Calculated properties

With DD-PBE0 on HSE06 geometries, we obtain for the vacancy-Ga pair (v_In–Ga_Zn) in InGaZnO4 (space group P2/m) (Ga and Zn ordered in rows, charge -1, spin 1/2, on the In site with 6 O at a mean 2.19 Å, about Cs symmetry, nucleus: Ga with 5 O at 1.85 to 2.17 Å, 4.63 Å from the atom with the most spin, mean of 2 alike) a ⁶⁹Ga quadrupole coupling constant of -15.4 MHz and an integrated spin magnetization in the atom's Voronoi volume of 0.000 electrons.

Calculations on the vacancy-F pair (v_Ga–F_O) in β-Ga2O3 (charge 0, spin 1, on the Ga site with 4 O at a mean 1.84 Å and the O site with 3 Ga at a mean 1.91 Å, about C1 symmetry, nucleus: Ga with 6 O at 1.92 to 2.10 Å, 1.98 Å from the atom with the most spin, mean of 2 alike) with DD-PBE0 on HSE06 geometries yield a ⁶⁹Ga quadrupole coupling constant of 11.9 MHz and an integrated spin magnetization in the atom's Voronoi volume of -0.007 electrons.

With r2SCAN on HSE06 geometries, we obtain for Ti in an interstitial position in GaN (charge +1, spin 3/2, about C3v symmetry, nucleus: Ga with 4 N at 1.94 to 1.95 Å, 5.63 Å from the atom with the most spin, mean of 3 alike) (remark: the ground state is unsure) a ⁶⁹Ga quadrupole coupling constant of 2.37 MHz and an integrated spin magnetization in the atom's Voronoi volume of 0.002 electrons.